transition-state theory on optB88-vdW//r2SCAN+rVV10 gives H2 adsorbed on hydroxylated monoclinic ZrO2(-111), with 4.5 bridging OH per nm², carrying the product of Mo(C6H6)2 → Mo(C6H6)* + C6H6 (slab cell with a surface area of 1.33 nm²) (remark: not checked against measurements; the precursor's own reaction is doubtful) an Arrhenius Ea for molecular desorption at 250 °C of 0.03 eV, a log10 of the first-order rate constant for molecular desorption in s⁻¹ at 150 °C of 12.7, a log10 of the first-order rate constant for molecular desorption in s⁻¹ at 250 °C of 12.8, a log10 of the first-order rate constant for molecular desorption in s⁻¹ at 350 °C of 12.9 and a log10 of the first-order rate constant for molecular desorption in s⁻¹ at 450 °C of 12.9.

transition-state theory on rev-vdW-DF2//r2SCAN+rVV10 gives (cyclopentadienyl)tris(dimethylamido)hafnium adsorbed on a full inhibitor layer of butyl(dimethylamino)dimethylsilane (bound by SiMe2(nBu)(NMe2) → SiC8H20N* + ½ H2; 1.9 per nm²), less one molecule per cell, on bare Ru(0001) (1.57 nm² cell) (remark: not checked against measurements; with estimated vibrations) an Arrhenius Ea for molecular desorption at 250 °C of 1.72 eV, a log10 of the first-order rate constant for molecular desorption in s⁻¹ at 150 °C of 3.4, a log10 of the first-order rate constant for molecular desorption in s⁻¹ at 250 °C of 7.3 and a log10 of the first-order rate constant for molecular desorption in s⁻¹ at 350 °C of 9.9.

transition-state theory on r2SCAN+rVV10 predicts that bis(ethylcyclopentadienyl)ruthenium adsorbed on a full inhibitor layer of (dimethylamino)trimethylsilane (bound by SiMe3(NMe2) → SiC3H9* + C2H6N*; 0.8 per nm²) on clean amorphous HfO2 (slab cell with a surface area of 1.19 nm²) (remark: not checked against measurements; one patch of a glass that a learned potential made; with estimated vibrations) has an Arrhenius Ea for molecular desorption at 250 °C of 1.01 eV, a log10(A_des / s⁻¹) for molecular desorption at 250 °C of 18.2, a log10 of the first-order rate constant for molecular desorption in s⁻¹ at 150 °C of 6.1, a log10 of the first-order rate constant for molecular desorption in s⁻¹ at 250 °C of 8.5 and a log10 of the first-order rate constant for molecular desorption in s⁻¹ at 350 °C of 10.0.

transition-state theory on optB88-vdW//r2SCAN+rVV10 predicts that bis(ethylcyclopentadienyl)ruthenium adsorbed on Mo(110)-(2×1)-O (0.5 ML, threefold hollow sites) (slab cell with a surface area of 1.12 nm²) (remark: not checked against measurements) has an Arrhenius Ea for molecular desorption at 250 °C of 1.08 eV, a log10 of the first-order rate constant for molecular desorption in s⁻¹ at 150 °C of 4.5, a log10 of the first-order rate constant for molecular desorption in s⁻¹ at 250 °C of 7.0, a log10 of the first-order rate constant for molecular desorption in s⁻¹ at 350 °C of 8.6 and a log10 of the first-order rate constant for molecular desorption in s⁻¹ at 450 °C of 9.8.

transition-state theory on rev-vdW-DF2//r2SCAN+rVV10 gives Hf(NO3)4 adsorbed on wurtzite CoO(0001) with 5.7 bridging OH per nm² (a model of cobalt's native oxide) (1.40 nm² cell) (remark: not checked against measurements; includes a rearrangement of the surface; the adsorbed molecule has a nearly broken bond; this method nearly closes the oxide's gap) an Arrhenius Ea for molecular desorption at 250 °C of 2.27 eV, a log10 of the first-order rate constant for molecular desorption in s⁻¹ at 150 °C of -8.8, a log10 of the first-order rate constant for molecular desorption in s⁻¹ at 250 °C of -3.6, a log10 of the first-order rate constant for molecular desorption in s⁻¹ at 350 °C of -0.1 and a log10 of the first-order rate constant for molecular desorption in s⁻¹ at 450 °C of 2.4.

transition-state theory on optB88-vdW//r2SCAN+rVV10 gives pentakis(dimethylamido)tantalum adsorbed on a full inhibitor layer of bis(dimethylamino)dimethylsilane (bound by SiMe2(NMe2)2 → SiC4H12N* + C2H6N*; 1.3 per nm²) on bare cubic-phase TaN(100) with a distortion (slab cell with a surface area of 1.54 nm²) (remark: not checked against measurements; its electronic state is in doubt; the ideal slab's distortion is peculiar to this cell; with estimated vibrations) an Arrhenius Ea for molecular desorption at 250 °C of 0.98 eV, a log10 of the first-order rate constant for molecular desorption in s⁻¹ at 150 °C of 7.9, a log10 of the first-order rate constant for molecular desorption in s⁻¹ at 250 °C of 10.2 and a log10 of the first-order rate constant for molecular desorption in s⁻¹ at 350 °C of 11.7.

transition-state theory on optB88-vdW//r2SCAN+rVV10 predicts that bis(2,4-dimethylpentadienyl)ruthenium adsorbed on clean Cu(111) (slab cell with a surface area of 1.48 nm²) (remark: not checked against measurements) has an Arrhenius Ea for molecular desorption at 250 °C of 0.95 eV, a log10 of the first-order rate constant for molecular desorption in s⁻¹ at 150 °C of 5.8, a log10 of the first-order rate constant for molecular desorption in s⁻¹ at 250 °C of 8.0, a log10 of the first-order rate constant for molecular desorption in s⁻¹ at 350 °C of 9.5 and a log10 of the first-order rate constant for molecular desorption in s⁻¹ at 450 °C of 10.5.

transition-state theory on optB88-vdW//r2SCAN+rVV10 gives MoO2Cl2 adsorbed on a full inhibitor layer of (dimethylamino)dimethyl(3,3,3-trifluoropropyl)silane (bound by SiMe2(C2H4CF3)(NMe2) + H* → SiC5H10F3* + C2H7N; 2.1 per nm²), less one molecule per cell, on amorphous SiO2 surface bearing 4.1 OH groups per nm² (slab cell with a surface area of 1.45 nm²) (remark: not checked against measurements; one patch of a glass that a learned potential made; the slab has a lower form; with estimated vibrations) an Arrhenius Ea for molecular desorption at 400 °C of 0.86 eV, a log10 of the first-order rate constant for molecular desorption in s⁻¹ at 250 °C of 10.6 and a log10 of the first-order rate constant for molecular desorption in s⁻¹ at 400 °C of 12.5.

transition-state theory on HSE06-D3(BJ)//r2SCAN+rVV10 predicts that H2 adsorbed on AlN(0001), with NH2 on three in four of the top Al atoms and NH3 on the rest, carrying the product of Mo(cht)(CO)3 → Mo(cht)(CO)2* + CO (slab cell with a surface area of 1.00 nm²) (remark: not checked against measurements; the polar slab has an unscreened field) has an Arrhenius Ea for molecular desorption at 250 °C of 0.01 eV, a log10 of the first-order rate constant for molecular desorption in s⁻¹ at 150 °C of 12.2, a log10 of the first-order rate constant for molecular desorption in s⁻¹ at 250 °C of 12.3, a log10 of the first-order rate constant for molecular desorption in s⁻¹ at 350 °C of 12.3 and a log10 of the first-order rate constant for molecular desorption in s⁻¹ at 450 °C of 12.2.

transition-state theory on rev-vdW-DF2//r2SCAN+rVV10 predicts that tricarbonyl(trimethylenemethane)ruthenium adsorbed on a full inhibitor layer of aniline (bound by aniline + OH* → C6H6N* + H2O; 2.7 per nm²) on amorphous MoO3 with 4.1 OH per nm² (a model of molybdenum's native oxide) (1.46 nm² cell) (remark: not checked against measurements; one patch of a glass that a learned potential made; with estimated vibrations) has an Arrhenius Ea for molecular desorption at 250 °C of 0.58 eV, a log10 of the first-order rate constant for molecular desorption in s⁻¹ at 150 °C of 10.6, a log10 of the first-order rate constant for molecular desorption in s⁻¹ at 250 °C of 12.0 and a log10 of the first-order rate constant for molecular desorption in s⁻¹ at 350 °C of 12.9.

transition-state theory on optB88-vdW//r2SCAN+rVV10 gives MoO2Cl2 adsorbed on a full inhibitor layer of octylphosphonic acid (bound by OctPO3H2 → PC8H18O3* + ½ H2; 5.0 per nm²), less one molecule per cell, on clean TiN(100) (slab cell with a surface area of 1.78 nm²) (remark: not checked against measurements; its electronic state is in doubt; with estimated vibrations) an Arrhenius Ea for molecular desorption at 400 °C of 0.87 eV, a log10 of the first-order rate constant for molecular desorption in s⁻¹ at 250 °C of 8.0, a log10 of the first-order rate constant for molecular desorption in s⁻¹ at 400 °C of 9.9 and a log10 of the first-order rate constant for molecular desorption in s⁻¹ at 550 °C of 11.1.

transition-state theory on rev-vdW-DF2//r2SCAN+rVV10 gives isopropoxodimethylaluminium adsorbed on a full inhibitor layer of aniline (bound by aniline → C6H6N* + ½ H2; 2.7 per nm²) on clean W(110) (slab cell with a surface area of 1.48 nm²) (remark: not checked against measurements; with estimated vibrations) an Arrhenius Ea for molecular desorption at 250 °C of 1.07 eV, a log10 of the first-order rate constant for molecular desorption in s⁻¹ at 150 °C of 7.2, a log10 of the first-order rate constant for molecular desorption in s⁻¹ at 250 °C of 9.6 and a log10 of the first-order rate constant for molecular desorption in s⁻¹ at 350 °C of 11.3.

transition-state theory on r2SCAN+rVV10 predicts that (cyclopentadienyl)trimethoxohafnium adsorbed on bare TiSi2(001) in the C54 phase (slab cell with a surface area of 1.57 nm²) (remark: not checked against measurements; the slab has a lower form) has an Arrhenius Ea for molecular desorption at 250 °C of 3.46 eV, a log10(A_des / s⁻¹) for molecular desorption at 250 °C of 22.5, a log10 of the first-order rate constant for molecular desorption in s⁻¹ at 150 °C of -18.8, a log10 of the first-order rate constant for molecular desorption in s⁻¹ at 250 °C of -10.9, a log10 of the first-order rate constant for molecular desorption in s⁻¹ at 350 °C of -5.5 and a log10 of the first-order rate constant for molecular desorption in s⁻¹ at 450 °C of -1.7.

transition-state theory on r2SCAN+rVV10 gives RuO4 adsorbed on Si(110), with one H on each top Si atom (1.25 nm² cell) (remark: not checked against measurements; a lower, reacted state exists; an electron probably moves on adsorption) an Arrhenius Ea for molecular desorption at 250 °C of 0.24 eV, a log10(A_des / s⁻¹) for molecular desorption at 250 °C of 14.9, a log10 of the first-order rate constant for molecular desorption in s⁻¹ at 150 °C of 12.0, a log10 of the first-order rate constant for molecular desorption in s⁻¹ at 250 °C of 12.5, a log10 of the first-order rate constant for molecular desorption in s⁻¹ at 350 °C of 12.9 and a log10 of the first-order rate constant for molecular desorption in s⁻¹ at 450 °C of 13.1.

transition-state theory on rev-vdW-DF2//r2SCAN+rVV10 gives MoOCl4 adsorbed on Ge(100) (2×1) reconstructed surface with every dimer atom capped by one H (slab cell with a surface area of 1.28 nm²) (remark: not checked against measurements; an electron probably moves on adsorption) an Arrhenius Ea for molecular desorption at 250 °C of 0.81 eV, a log10 of the first-order rate constant for molecular desorption in s⁻¹ at 150 °C of 6.6, a log10 of the first-order rate constant for molecular desorption in s⁻¹ at 250 °C of 8.4, a log10 of the first-order rate constant for molecular desorption in s⁻¹ at 350 °C of 9.7 and a log10 of the first-order rate constant for molecular desorption in s⁻¹ at 450 °C of 10.5.

transition-state theory on r2SCAN+rVV10 predicts that tetrakis(dimethylamido)hafnium adsorbed on a full inhibitor layer of phenol (bound by phenol → C6H5O* + H*; 1.7 per nm²), less one molecule per cell, on a-Si3N4 with 4.3 NH2/nm² and 4.3 NH/nm² (slab cell with a surface area of 1.16 nm²) (remark: not checked against measurements; one patch of a glass that a learned potential made; the slab has a lower form; with estimated vibrations) has an Arrhenius Ea for molecular desorption at 250 °C of 1.12 eV, a log10(A_des / s⁻¹) for molecular desorption at 250 °C of 22.9, a log10 of the first-order rate constant for molecular desorption in s⁻¹ at 150 °C of 9.6 and a log10 of the first-order rate constant for molecular desorption in s⁻¹ at 250 °C of 12.1.

transition-state theory on optB88-vdW//r2SCAN+rVV10 gives HfCl4 adsorbed on a full inhibitor layer of (dimethylamino)trimethylsilane (bound by SiMe3(NMe2) → SiC5H14N* + ½ H2; 1.9 per nm²), less one molecule per cell, on bare Ir(111) (1.59 nm² cell) (remark: not checked against measurements; with estimated vibrations) an Arrhenius Ea for molecular desorption at 250 °C of 2.14 eV, a log10 of the first-order rate constant for molecular desorption in s⁻¹ at 150 °C of -8.2, a log10 of the first-order rate constant for molecular desorption in s⁻¹ at 250 °C of -3.3 and a log10 of the first-order rate constant for molecular desorption in s⁻¹ at 350 °C of 0.0.

transition-state theory on r2SCAN+rVV10 predicts that MoO2Cl2 adsorbed on a full inhibitor layer of aniline (bound by aniline → C6H6N* + H*; 2.7 per nm²), less one molecule per cell, on bare NiSi(010) slab cut from the Pnma cell with b as its shortest edge (slab cell with a surface area of 1.13 nm²) (remark: not checked against measurements; the slab has a lower form; with estimated vibrations) has an Arrhenius Ea for molecular desorption at 400 °C of 2.88 eV, a log10(A_des / s⁻¹) for molecular desorption at 400 °C of 18.2, a log10 of the first-order rate constant for molecular desorption in s⁻¹ at 250 °C of -9.6, a log10 of the first-order rate constant for molecular desorption in s⁻¹ at 400 °C of -3.4 and a log10 of the first-order rate constant for molecular desorption in s⁻¹ at 550 °C of 0.6.

transition-state theory on rev-vdW-DF2//r2SCAN+rVV10 gives MoO2Cl2 adsorbed on a full inhibitor layer of (dimethylamino)dimethyl(3,3,3-trifluoropropyl)silane (bound by SiMe2(C2H4CF3)(NMe2) + H* → SiC5H10F3* + C2H7N; 1.8 per nm²), less one molecule per cell, on amorphous Al2O3 with 7.2 OH per nm² (1.11 nm² cell) (remark: not checked against measurements; one patch of a glass that a learned potential made; the slab has a lower form; with estimated vibrations) an Arrhenius Ea for molecular desorption at 400 °C of 1.32 eV, a log10 of the first-order rate constant for molecular desorption in s⁻¹ at 250 °C of 5.0, a log10 of the first-order rate constant for molecular desorption in s⁻¹ at 400 °C of 7.9 and a log10 of the first-order rate constant for molecular desorption in s⁻¹ at 550 °C of 9.7.

transition-state theory on r2SCAN+rVV10 predicts that tricarbonyl(trimethylenemethane)ruthenium adsorbed on hydroxylated rutile SnO2(110), with 4.7 terminal OH and 4.7 bridging OH per nm² (1.29 nm² cell) (remark: not checked against measurements; sensitive to the slab's thickness) has an Arrhenius Ea for molecular desorption at 250 °C of 0.44 eV, a log10(A_des / s⁻¹) for molecular desorption at 250 °C of 16.9, a log10 of the first-order rate constant for molecular desorption in s⁻¹ at 150 °C of 11.6 and a log10 of the first-order rate constant for molecular desorption in s⁻¹ at 250 °C of 12.6.

transition-state theory on r2SCAN+rVV10 predicts that MoO2Cl2 adsorbed on a full inhibitor layer of aniline (bound by aniline + OH* → C6H6N* + H2O; 3.3 per nm²), less one molecule per cell, on (0001)-oriented hexagonal La2O3 with a hydroxyl-terminated surface carrying 10.0 OH sites per nm² (slab cell with a surface area of 1.20 nm²) (remark: not checked against measurements; the slab has a lower form; the surface has many forms, and lower ones may exist; with estimated vibrations) has an Arrhenius Ea for molecular desorption at 400 °C of 1.53 eV, a log10(A_des / s⁻¹) for molecular desorption at 400 °C of 18.4, a log10 of the first-order rate constant for molecular desorption in s⁻¹ at 250 °C of 3.6, a log10 of the first-order rate constant for molecular desorption in s⁻¹ at 400 °C of 6.9 and a log10 of the first-order rate constant for molecular desorption in s⁻¹ at 550 °C of 9.0.

transition-state theory on rev-vdW-DF2//r2SCAN+rVV10 predicts that bis(ethylcyclopentadienyl)ruthenium adsorbed on a full inhibitor layer of 3-hexyne (bound by hexyne + H* → C6H11*; 2.8 per nm²), less one molecule per cell, on OH-covered Cu2O(100) (5.6 bridging OH per nm²), a model for native Cu oxide (slab cell with a surface area of 1.43 nm²) (remark: not checked against measurements; with estimated vibrations) has an Arrhenius Ea for molecular desorption at 250 °C of 0.82 eV, a log10 of the first-order rate constant for molecular desorption in s⁻¹ at 150 °C of 8.4, a log10 of the first-order rate constant for molecular desorption in s⁻¹ at 250 °C of 10.3 and a log10 of the first-order rate constant for molecular desorption in s⁻¹ at 350 °C of 11.6.

transition-state theory on optB88-vdW//r2SCAN+rVV10 gives MoCl5 adsorbed on a full inhibitor layer of acetylacetone (enol) (bound by Hacac + OH* → C5H7O2* + H2O; 2.5 per nm²), less one molecule per cell, on amorphous-like RuO2 layer on Ru(0001) with 3.8 surface OH per nm² (modelling Ru's native oxide) (slab cell with a surface area of 1.57 nm²) (remark: not checked against measurements; its electronic state is in doubt; one patch of a glass that a learned potential made; with estimated vibrations) an Arrhenius Ea for molecular desorption at 400 °C of 2.26 eV, a log10 of the first-order rate constant for molecular desorption in s⁻¹ at 250 °C of -2.7, a log10 of the first-order rate constant for molecular desorption in s⁻¹ at 400 °C of 2.1 and a log10 of the first-order rate constant for molecular desorption in s⁻¹ at 550 °C of 5.2.

transition-state theory on optB88-vdW//r2SCAN+rVV10 gives MoCl5 adsorbed on a full inhibitor layer of butanethiol (bound by BuSH → C4H9S* + ½ H2; 5.4 per nm²) on clean Pt(111) (slab cell with a surface area of 1.67 nm²) (remark: not checked against measurements; each molecule is taken to wait as the bound ion; the adsorbed precursor is ionized, so this holds only at about one per cell; with estimated vibrations) an Arrhenius Ea for molecular desorption at 400 °C of 1.24 eV, a log10 of the first-order rate constant for molecular desorption in s⁻¹ at 250 °C of 4.9, a log10 of the first-order rate constant for molecular desorption in s⁻¹ at 400 °C of 7.6 and a log10 of the first-order rate constant for molecular desorption in s⁻¹ at 550 °C of 9.2.